DFT results

CuNb<sub>2</sub>Se<sub>6</sub> (C2/m, monoclinic) by optB88-vdW → density of states within about 0.2 eV of the Fermi energy 0.362 states/eV per atom
Cs<sub>2</sub>Hg<sub>3</sub>I<sub>8</sub> (P1, triclinic) by HSE → calculated maximum gap around the Fermi energy 2.693 eV, calculated gap between the highest occupied and lowest unoccupied levels 2.693 eV